Simulation summary

Q: What does r2SCAN+U give for iron titanium oxide (Fe4Ti2O9) (No. 2)?
A: The mean electron mass is 35.00 electron masses.

Q: What does DFT (r2SCAN) give for CoGeTe (No. 61)?
A: The mean electron mass is 0.80 electron masses.

Q: What does r2SCAN+U give for manganese tungsten fluoride (MnWF6) (No. 148)?
A: The mean electron mass is 26.00 electron masses.

Task: estimate the r2SCAN+rVV10 result for C13H14O3S (No. 2).
Answer: mean electron mass 7.40 electron masses

Task: estimate the r2SCAN+rVV10 result for strontium selenide (Sr6Se5) (No. 12).
Answer: mean electron mass 0.56 electron masses

Task: estimate the r2SCAN+U result for Ba2CuMnO14P4 (No. 1).
Answer: mean electron mass 27.00 electron masses

Q: What does r2SCAN+U give for B2CrF8 (No. 15)?
A: The mean electron mass is 7.40 electron masses.

Q: What does DFT (r2SCAN) give for CsBa2Ni2H11 (I4/mmm)?
A: The mean electron mass is 0.37 electron masses.

Q: What does DFT (r2SCAN) give for strontium gallium nitride (Sr3Ga2N4) (No. 52)?
A: The mean electron mass is 0.29 electron masses.

Task: estimate the DFT (r2SCAN) result for CHfLiO7P (No. 31).
Answer: mean electron mass 6.60 electron masses

Task: estimate the r2SCAN+rVV10 result for Br4CaGe (No. 5).
Answer: mean electron mass 0.59 electron masses

Task: estimate the DFT (r2SCAN) result for Na2Nb2O21P6 (No. 176).
Answer: mean electron mass 2.30 electron masses

Task: estimate the r2SCAN+rVV10 result for BrCdHSe (No. 12).
Answer: mean electron mass 0.30 electron masses

Q: What does r2SCAN+rVV10 give for Br2ClRbSr (No. 63)?
A: The mean electron mass is 0.42 electron masses.

Q: What does DFT (r2SCAN) give for rubidium sodium cobalt oxide (RbNa7Co2O6) (No. 12)?
A: The mean electron mass is 0.90 electron masses.

Q: What does r2SCAN+rVV10 give for C7H6BNO3 (P21/c)?
A: The mean electron mass is 4.70 electron masses.

Task: estimate the DFT (r2SCAN) result for RhSbTe (No. 198).
Answer: mean electron mass 1.40 electron masses

Q: What does DFT (r2SCAN) give for orthorhombic K2O4S?
A: The mean electron mass is 0.52 electron masses.

Task: estimate the r2SCAN+rVV10 result for C14H11Br2N (No. 4).
Answer: mean electron mass 17.00 electron masses

Q: What does r2SCAN+rVV10 give for C16H10ClN3O2Zn (No. 11)?
A: The mean electron mass is 2.40 electron masses.

Q: What does r2SCAN+rVV10 give for cesium indium sulfide (Cs3InS3) (No. 12)?
A: The mean electron mass is 0.37 electron masses.

Q: What does r2SCAN+rVV10 give for NaEuCl4 (P2/c)?
A: The mean electron mass is 7.20 electron masses.

Q: What does r2SCAN+rVV10 give for sodium lanthanum bismuth sulfide (Na4La3BiS8) (No. 166)?
A: The mean electron mass is 0.68 electron masses.

Task: estimate the r2SCAN+rVV10 result for UGeTe4 (Cmc21).
Answer: mean electron mass 6.70 electron masses

Task: estimate the DFT (r2SCAN) result for AlNaNbO12P3 (No. 161).
Answer: mean electron mass 5.40 electron masses

Q: What does r2SCAN+rVV10 give for Ag2GaInSe2Te2 (No. 5)?
A: The mean electron mass is 0.09 electron masses.

Task: estimate the DFT (r2SCAN) result for Rb2AgYF6 (P21/c).
Answer: mean electron mass 0.59 electron masses

Task: estimate the r2SCAN+rVV10 result for C14H14OSe (No. 2).
Answer: mean electron mass 4.20 electron masses

Task: estimate the DFT (r2SCAN) result for CmVO4 (I41/amd).
Answer: mean electron mass 1.30 electron masses

Task: estimate the r2SCAN+rVV10 result for HgGa2Cl8 (C2/m).
Answer: mean electron mass 0.98 electron masses

Task: estimate the r2SCAN+U result for lanthanum manganese tin oxide (La2MnSnO6) (No. 148).
Answer: mean electron mass 0.70 electron masses

Task: estimate the DFT (r2SCAN) result for Nd5Tc2O12 (C2/m).
Answer: mean electron mass 19.00 electron masses